Compound	Space group	Case	Method	Remark	Result
Lu2GeSe	R-3m	cell parameters taken from Lu2SiSe	r2SCAN+D3(BJ)-ATM	-	density of states within about 0.2 eV of the Fermi energy 0.148 states/eV per atom
W2CoPtSi2	R-3m	-	DFT (PBEsol)	-	density of states within about 0.2 eV of the Fermi energy 0.792 states/eV per atom
CaRh3Sn2	P6/mmm	cell parameters taken from CaRh3Ge2	MS1	doubtful	density of states within about 0.2 eV of the Fermi energy 0.252 states/eV per atom
YTi2Al4	I4/mmm	-	SOGGA	-	density of states within about 0.2 eV of the Fermi energy 1.026 states/eV per atom
TiSn	P63/mmc	-	r2SCAN meta-GGA	-	density of states within about 0.2 eV of the Fermi energy 0.434 states/eV per atom
FeIn4	Im-3m	-	optB86b-vdW	doubtful	density of states within about 0.2 eV of the Fermi energy 0.399 states/eV per atom; isotropic shear modulus μ (Hill approximation) 36.10 GPa; E_VRH 91.17 GPa; νH 0.263; aggregate compressional wave velocity VP 3.896 km s⁻¹; vt (polycrystal) 2.210 km s⁻¹
Sr2Pd3CuBi4	P-4m2	-1.6% axial strain in the [100] direction	r2SCAN meta-GGA	-	density of states within about 0.2 eV of the Fermi energy 0.430 states/eV per atom; axial stress under uniaxial loading (tensile positive) -0.491 GPa
Ti3MnPd4	P4/mmm	biaxial ε∥ = -2.4%, (001) plane	r2SCAN meta-GGA	-	density of states within about 0.2 eV of the Fermi energy 0.546 states/eV per atom; total energy per atom referenced to zero strain 9.328 meV atom⁻¹; avg. in-plane stress (+ = tension) -4.013 GPa
Li2CaAg2P2	R-3m	(10-10) in-plane biaxial strain of -2.4%, no out-of-plane cell relaxation	r2SCAN meta-GGA	-	density of states within about 0.2 eV of the Fermi energy 0.088 states/eV per atom; avg. in-plane stress (+ = tension) -3.725 GPa
RuCu2Al3	P-3m1	-	mBEEF	-	density of states within about 0.2 eV of the Fermi energy 0.297 states/eV per atom
CoCu6	C2/m	-	vdW-DF	-	density of states within about 0.2 eV of the Fermi energy 0.558 states/eV per atom; DOS spin polarization near EF -41.95 %; largest local spin magnetic moment μ_spin 1.367 μ_B
ZrAu3	Pmmn	biaxial ε∥ = +1.5%, (010) plane	OFR2	-	density of states within about 0.2 eV of the Fermi energy 0.525 states/eV per atom